ruthenium iridium oxide RuIrO₄ [Cmmm, No. 65] by PBEsol+DMFT => largest lasting magnetic moment of any d shell in the paramagnetic regime 0.366 μ_B, largest instantaneous d-electron local moment 1.512 μ_B, QP mass enhancement 1.252
cobalt chromium gallium oxide Co₂CrGaO₆ [R3, No. 146], -0.8% (0001) biaxial strain by WC => largest local magnetic moment (spin contribution) 2.439 μ_B
SnW₃S₇Te [P3m1, No. 156] by SCAN+rVV10 (remark: doubtful: the gap is so narrow that the bands may be crossed or inverted) => calculated lowest direct band-gap energy E_dir 0.491 eV
Cd₃PbS₂Te₂ [Pm, No. 6] by PBEsol+D3(BJ) => average DOS within approximately ±0.2 eV of the Fermi level 0.069 states/eV per atom
HfNbO4 [P-421m] by TPSS => average DOS within approximately ±0.4 eV of the Fermi level 0.559 states/eV per atom
intermetallic Ru₃Co₃Pt₂Ni₂ [P4mm, No. 99] by PBEsol => average DOS within approximately ±0.2 eV of the Fermi level 1.387 states/eV per atom, spin polarization P close to the Fermi level -11.37 %, largest local magnetic moment (spin contribution) 1.041 μ_B
CFN [P4/nmm] by rVV10 (remark: without LO-TO splitting) => highest-frequency Γ mode without LO–TO splitting 2283 cm⁻¹
intermetallic CoRhNiAg [Cmm2, No. 35] by optPBE-vdW => average DOS within approximately ±0.2 eV of the Fermi level 1.370 states/eV per atom, average Fermi velocity 2.394 10⁵ m/s, spin polarization P close to the Fermi level -54.82 %, largest local magnetic moment (spin contribution) 1.791 μ_B
Sc3PO2 [C2/c] by PBEsol => formation energy -2.42 eV/atom
Co4GeSi [P4/mmm], on the lattice of Pt4GeSi by PBEsol => average DOS within approximately ±0.2 eV of the Fermi level 1.874 states/eV per atom, spin polarization P close to the Fermi level -75.37 %, largest local magnetic moment (spin contribution) 0.928 μ_B
MgAg2GeSe4 [I-42m] by HSE06 => calculated band gap 1.18 eV
MgCuSSe [R3m, No. 160] by SevenNet-0 (machine-learned potential) => elastic stiffness constant C44 7.26 GPa, Hill-averaged Poisson ratio 0.416, aggregate compressional wave velocity V_P 4.179 km/s, v_t (polycrystal) 1.586 km/s, Debye temperature derived from elastic moduli 190.6 K
Ta4ReTe10 [Cm], +2% biaxial strain in the (001) plane, other dimensions held by LDA => average DOS within approximately ±0.4 eV of the Fermi level 0.542 states/eV per atom
intermetallic Mg₂Pt₄AlGa₃ [Fmm2, No. 42] by PET-OMAD-S (machine-learned potential) => average volume per atom 16.6 Å3/atom
intermetallic LaAu₄Ag [F-43m, No. 216] by PBEsol => average volume per atom 19.8 Å3/atom
C₃H₅AuClN [P2₁/m, No. 11], pressurized to 2 GPa by HSE06+BSE => binding energy of the first direct exciton 1.445 eV, optical gap (lowest bright exciton) 3.141 eV, index of refraction n at a wavelength of 589 nm accounting for electron-hole attraction 2.009